Calculated properties

Task: estimate the r2SCANh result for AcN in Fm-3m.
Answer: theoretical least direct gap 0.57 eV and density 9.47 g/cm³

Q: What does HSE06 give for LaSb₃Te₇Se₂ in R3m?
A: The theoretical least direct gap is 0.56 eV and the theoretical band gap with spin-orbit coupling is 0.16 eV.

Task: estimate the r²SCAN result for Na₃Mg₆Sc(PO₄)₆ in R-3c.
Answer: theoretical least direct gap 5.07 eV

Task: estimate the HSE06 result for rhombohedral PbZrO₃ in R3c.
Answer: theoretical least direct gap 4.13 eV